We ran SCAN on Sr2IrO4 (distrontium iridium tetroxide) (Cmce, orthorhombic) and found that its ρ_calc is 7.43 g/cm^3.

When Zr4NbGe3 (I4/mcm) is calculated with r2SCAN meta-GGA, the net spin moment is 0.0 μ_B/atom.